Computed values

Hf2TiC3 in P-3m1 / r2SCAN meta-GGA / total magnetic moment per atom: 0.00 μB per atom
ScIr2O6 in P-31m / r2SCAN meta-GGA / ρ_calc: 8.56 g/cm³ / formation energy with respect to competing phases: 110 meV/atom / atomization energy per atom: 5.52 eV atom⁻¹ / DOS(E_F): 0.45 per eV per atom
BaRh in Cmcm / r2SCAN meta-GGA / mean atomic volume: 30.4 A^3/atom
BaMoO3 in P4/mmm / r2SCAN+U / mean atomic volume: 13.6 A^3/atom
Ag2MgSiS4 in I-42m / G0W0 with spin-orbit coupling / calculated band gap E_g: 2.98 eV
Ni3Bi2S2 in I2_13 / r2SCAN+rVV10 / modulus of rigidity (G): 25 GPa / modulus of elasticity in tension: 69 GPa
Mn4Fe3Al in Cm, (31-2) surface / r2SCAN meta-GGA / surface energy γ: 1.87 J/m2
double perovskite NaLa2TaO6 / r2SCAN+rVV10 / ρ_calc: 7.01 g/cm³ / formation energy with respect to competing phases: -8 meV/atom / atomization energy per atom: 6.89 eV atom⁻¹
Sr3Bi2O in Cmcm / r2SCAN+rVV10 / ΔE_f: -1.66 eV atom⁻¹
Zn16PSe15 in Cm / r2SCANh / mean atomic volume: 22.5 A^3/atom
Ga4SnSb2Te in I-42m / r2SCAN+rVV10 / modulus of rigidity (G): 30 GPa / modulus of elasticity in tension: 76 GPa
BaYPd8B2(11-22) slab in P6/mmm / r2SCAN meta-GGA / work function Φ: 3.77 eV